Calculated properties

Formula, Symmetry, System, Theory, Cell volume per atom [Å³ per atom]
FeCoNiPt, Pmm2, 1 + 1 superlattice, PET-OMat-S (machine-learned potential), 12.4
tetragonal Ru2LaAsSi, #107, -, DFT (PBEsol), 17.7
orthorhombic Ni4MoV, #47, "m/n superlattice, m = 1, n = 1", PET-OMat-S (machine-learned potential), 11.9
tetragonal Pd2CaSiP, #107, -, DFT (PBEsol), 16.6